Computed values

| Formula | Space group | System | Functional | Remark | Result |
|---|---|---|---|---|---|
| SnGe<sub>2</sub>O<sub>6</sub> | C222 | on the lattice of SnSi2O6 | SCAN | doubtful | hole effective mass (harmonic mean over directions) 3.178 mₑ |
| Mg2TiSiO6 | R3 | - | PBE | - | hole effective mass (harmonic mean over directions) 1.666 mₑ |
| Ge<sub>2</sub>SnN<sub>4</sub> | R3m | - | mBJ | doubtful | hole effective mass (harmonic mean over directions) 1.264 mₑ |
| Ga<sub>5</sub>AlN<sub>6</sub> | R3 | - | PBEsol | - | hole effective mass (harmonic mean over directions) 0.470 mₑ |
| carobbiite (KF) | - | - | rSCAN | doubtful | hole effective mass (harmonic mean over directions) 2.890 mₑ |
| Sc2Al3BN6 | P3m1 | on the lattice of Ga2Al3BN6 | PBEsol | - | hole effective mass (harmonic mean over directions) 1.040 mₑ |
| HfZr<sub>2</sub>TiO<sub>8</sub> | C222 | - | r²SCAN | doubtful | hole effective mass (harmonic mean over directions) 2.858 mₑ |
| Ba<sub>2</sub>PbHf<sub>3</sub>O<sub>9</sub> | P4/mmm | at 5 GPa | PBE | doubtful | hole effective mass (harmonic mean over directions) 1.669 mₑ |
| ScAlN<sub>2</sub> | R-3m | +2% biaxial strain in the (11-20) plane | TPSS | - | hole effective mass (harmonic mean over directions) 0.461 mₑ |
| HgZnS<sub>2</sub> | P6<sub>3</sub>mc | +1.5% uniaxial strain along [1-100] | r²SCAN | - | hole effective mass (harmonic mean over directions) 0.281 mₑ; energy relative to the unstrained structure 0.947 meV/atom; uniaxial stress (tension positive) 0.917 GPa |
| CdZn<sub>3</sub>F<sub>8</sub> | C2/m | - | revPBE+D3(BJ) | - | hole effective mass (harmonic mean over directions) 2.175 mₑ |
| HfWO<sub>5</sub> | Pmn2<sub>1</sub> | - | PBEsol | doubtful | hole effective mass (harmonic mean over directions) 1.670 mₑ |
| Re1 S4 V1 | - | ultrathin sheet | r²SCAN | - | hole effective mass (harmonic mean over directions) 2.743 mₑ |
| Rb2PtCl4 | P4/mmm, tetragonal | - | PBEsol | doubtful | hole effective mass (harmonic mean over directions) 6.787 mₑ |
| ScGaAlN3 | P3m1 | - | LDA | - | hole effective mass (harmonic mean over directions) 0.697 mₑ; shear modulus (VRH average) 152.8 GPa; E<sub>Hill</sub> 379.9 GPa; elastic constant C<sub>11</sub> 495.7 GPa; elastic constant C<sub>12</sub> 141.0 GPa |
| InScO3 | C2/m | +1% biaxial strain in the (010) plane | PBE | doubtful | hole effective mass (harmonic mean over directions) 2.857 mₑ |